Computed values

cubic Y2O3, defect pair of a vacant oxygen site and oxygen-site fluorine (Va_O–F_O), charge 0, spin 1/2, about C1 symmetry, nucleus: Y with 4 O at 2.22 to 2.35 Å and 1 F at 2.58 Å, with the most spin
functional: HSE
Voronoi spin population of the atom: 0.299 electrons
integrated s spin density inside the atomic PAW sphere: 0.010 electrons
atomic p spin population ρp (PAW sphere): 0.045 electrons
atomic d spin population ρd (PAW sphere): 0.145 electrons
Nf↑ − Nf↓ in the atom's PAW sphere: 0.002 electrons